- ZrTiTe₃ (space group P1̄): HISS density of states within about 0.4 eV of the Fermi level 0.162 states/eV per atom
- Nb₃Ru₄Al (space group P4/mmm): r²SCAN+SOC density of states within about 0.2 eV of the Fermi level 0.660 states/eV per atom
- Sn6SiGe3 (space group Imm2): DFT (r2SCAN) density of states within about 0.4 eV of the Fermi level 0.074 states/eV per atom, energy of mixing from Sn3Si2 and Sn3Ge2 in the Imm2 structure -3.094 meV/atom
- cubic spinel zinc gallium oxide, substitutional Au impurity at the Ga site (AuGa), dopant: Au, 12.5%: DSH computed gap between filled and empty levels 3.113 eV, net spin moment of the cell 2 μB, largest spin moment on one atom 0.879 μB
- RbK2OCl (space group P4/mbm): SCAN0 volume 27.3 Å³/atom
- Y₂Sb₄O₈BrCl (space group I4/mmm): hybrid DFT (HSE06) hole mass (harmonic mean over directions) 0.709 m_e
- (101) Nb₃B₂ surface (space group P4/mbm), film thickness 4.3 Å: DFT (r2SCAN) mean distance to the nearest neighbour 2.118 Å, distance between the film's outermost nuclei 3.450 Å, shortest distance between two atoms 1.767 Å
- InGaSTe (space group Pm), substitutional Cl impurity at the Te site (ClTe) (4-fold site), 1 of 8 replaced: SCAN+rVV10 computed widest gap near the Fermi level 0.416 eV, computed gap between filled and empty levels 0.000 eV
- Mg₂Zn₄Se₅Te (space group Cm): DFT (LDA) (remark: doubtful: it includes the strain energy of another functional's geometry) energy of formation -0.72 eV/atom
- SrPbScBiO₆ (space group R3): hybrid DFT (HSE06) energy of formation -2.08 eV/atom
- Ca2Ag (space group I4/mmm), (100) surface, 9.2 Å film: HISS (remark: doubtful: it includes the strain energy of another functional's geometry) surface energy 0.67 J/m2
- Pd₆Zn₂B, (111)-cut slab, ≈9-Å-thick layer with the outermost Pd substituted by Rh, indices in the ordered crystal's lattice basis: v2-sregTM density of states within about 0.2 eV of the Fermi level 0.978 states/eV per atom
- (100) Cs₄RhO₄ surface (space group I4/m), film thickness 4.3 Å: WC (remark: not the ground state) largest spin moment on one atom 1.484 μB
- MgFeIr₂ (space group Fm3̄m), neutral Ir antisite on the Mg site (IrMg), 32-site supercell, all Δμ = 0 relative to the elemental phases: MS-PBEl (remark: doubtful: it includes the strain energy of another functional's geometry) defect formation energy 1.54 eV
- CsHF (space group C2/m), neutral F-site vacancy (VF), periodic cell with 24 atoms: DFT-PBEsol net spin moment of the cell 1 μB, largest spin moment on one atom 0.023 μB
- PdZn₈ (space group I4/mmm): DFT-PBEsol density of states within about 0.4 eV of the Fermi level 0.265 states/eV per atom
- (001) MgPd₂As surface (space group Cmcm), film thickness 14.4 Å: DFT-PBEsol surface energy 1.48 J/m2
- Ag₁₂GaSn₃ (space group P4/mmm), neutral Ag antisite on the Sn site (AgSn) (site 1 of 2), periodic cell with 32 atoms: OFR2 density of states within about 0.4 eV of the Fermi level 0.313 states/eV per atom
- (100) BaPd₂Sn₂ surface (space group P4/nmm), film thickness 7.1 Å: HISS+SOC work function 3.54 eV
- ZrPt2Se5Te (space group Cm), sheet, 3 layers: r²SCAN+D3(BJ) computed smallest direct gap 0.665 eV
- Ni₂Al₅ (space group C2/c): PET-OMat-S (machine-learned potential) (remark: without LO-TO splitting) top optical phonon 415 cm-1
- MnTeMoO₆, substitutional N impurity at the O site (NO) (3-fold site) in a sheet, 1 of 24 replaced: HSE03 (remark: not the ground state; doubtful) electron affinity 5.60 eV
- In₅GaAs₂Sb₄ (space group Pm), substitutional P impurity at the Sb site (PSb) (site 4 of 4), 1 of 8 replaced: r²SCAN+SOC (remark: doubtful: it includes the strain energy of another functional's geometry) substitution energy -0.05 eV
- GaAlS₃ (space group R32): DFT (r2SCAN) lattice constant a 6.096 Å, lattice constant c 16.52 Å